Computed values

LDA gives ordered Sn0.3Ge0.4Si0.3 (space group Cm) (-3% biaxial strain in the (001) plane) a computed band gap of 0.00 eV.
SCAN predicts that Cs4PbSnSe6 (space group Cm) (+1% biaxial strain in the (001) plane) has a computed band gap of 1.30 eV.
r2SCAN predicts that Ga2NP (space group P-4m2) has a computed band gap of 0.00 eV.
WC gives ordered Ta0.5Nb0.5C (space group P4/mmm) (at 10 GPa) a computed band gap of 0.00 eV.